DFT results

When an ultrathin sheet of niobium diselenide (NbSe$_2$) (+2% uniaxial strain along a shortest lattice vector) is calculated with WC, the density of states within about 0.2 eV of the Fermi level is 0.691 states/eV per atom.
When zinc(II) oxide (ZnO) (F$\bar{4}$3m) (-4.5% biaxial strain in the (110) plane) is calculated with Tersoff (force field), the energy relative to the unstrained cell is 9.007 meV/atom and the mean in-plane stress, positive in tension is -1.865 GPa.
We ran PBEsol on CuPb2Sn2 (Ccc2) and found that its volume is 25.0 Å³ per atom.
We ran LDA on Ga$_2$AlBN$_4$ (Pm) (-1% biaxial strain in the (001) plane) and found that its energy relative to the unstrained cell is 2.945 meV/atom and its mean in-plane stress, positive in tension is -5.051 GPa.
When Zn2SeTe (P-4m2) is calculated with GW (G₀W₀@PBE), the calculated smallest direct gap is 1.438 eV. As measured, ZnSe0.5Te0.5 (alloy, F-43m) has a band gap of 2.12 eV.
When InSb3Se2Te4 (Pm) is calculated with r²SCAN+rVV10 (remark: doubtful: so small a gap may close between the k-points), the calculated band gap is 0.09 eV.
We ran PET-MAD-S 1.6 (machine-learned potential) on CaAl$_2$ (P6/mmm) (started as P6/mmm) and found that its lowest optical phonon at the zone centre (negative if imaginary) is 138.5 cm⁻¹.
We ran PBE0@PBE on Pb$_3$GaPO$_7$ (P6$_3$mc) and found that its calculated smallest direct gap is 4.454 eV.
We ran PBEsol on Zr$_2$HfN$_3$ (Immm) and found that its density of states within about 0.2 eV of the Fermi level is 0.316 states/eV per atom.
When La3Ir4Fe4B6 (Fmm2) is calculated with SevenNet-0 (machine-learned potential), the bulk modulus is 179 GPa.
When Hf$_3$TiN$_4$ (Pmm2) (-1.5% uniaxial strain along [001]) is calculated with PET-OMat-S (machine-learned potential), the energy relative to the unstrained cell is 3.407 meV/atom and the uniaxial stress, positive in tension is -6.348 GPa.
When BiSb3SeTe5 (Cm) (-2.4% biaxial strain in the (100) plane) is calculated with MACE-MPA-0+D3(BJ) (machine-learned potential), the volume is 30.6 Å³ per atom.
When Nb$_3$ZrO$_8$ (I$\bar{4}$2m) (+1.5% biaxial strain in the (110) plane) is calculated with MACE-MPA-0 (machine-learned potential) (remark: doubtful: the cells may differ in a second way, such as a distortion that only some of them made, so their differences needn't come from the stated change), the volume is 11.4 Å³ per atom.
We ran PBE on AgInSn$_2$ (C2/m) and found that its density of states within about 0.2 eV of the Fermi level is 0.442 states/eV per atom and its mean Fermi velocity is 10.41 10⁵ m/s.
We ran Tersoff (force field) on α-quartz silicon dioxide (-4.5% biaxial strain in the (0001) plane, other dimensions held) and found that its energy relative to the unstrained cell is 30.12 meV/atom and its mean in-plane stress, positive in tension is -8.413 GPa.
When K$_2$LiOs$_2$O$_6$ (R$\bar{3}$) (-1.6% uniaxial strain along [0001]) is calculated with SevenNet-l3i5 (machine-learned potential), the volume is 14.0 Å³ per atom.
We ran GFN1-xTB (tight binding) on GaAlP$_2$ (P3m1) (+1.5% uniaxial strain along [11-20], other dimensions held) and found that its energy relative to the unstrained cell is 1.828 meV/atom and its uniaxial stress, positive in tension is 1.768 GPa.
When Ba$_2$Zr$_2$Se$_3$Te$_3$ (Amm2) is calculated with PET-OMat-S (machine-learned potential) (remark: without LO-TO splitting), the top optical phonon is 253 cm⁻¹.
We ran BLYP on TiV$_2$NbS$_8$ (Cmm2) and found that its density of states within about 0.4 eV of the Fermi level is 0.633 states/eV per atom.
When FeB-type TiSi (Pnma) (+1.5% uniaxial strain along [010]) is calculated with MACE-MPA-0 (machine-learned potential), the volume is 14.8 Å³ per atom.
When SbTe (Fm-3m) is calculated with LAK (remark: without LO-TO splitting), the top optical phonon is 105 cm⁻¹.
We ran revPBE on Na$_2$Au (I4/mcm) and found that its calculated band gap is 0.00 eV.
When Si$_2$GeO$_6$ (C222) (-1.5% biaxial strain in the (100) plane) is calculated with PBE, the volume is 14.6 Å³ per atom.
We ran PET-OMat-S (machine-learned potential) on GeSiO$_4$ (Cmmm) (+2% biaxial strain in the (001) plane, other dimensions held) and found that its energy relative to the unstrained cell is 9.401 meV/atom and its mean in-plane stress, positive in tension is 7.954 GPa.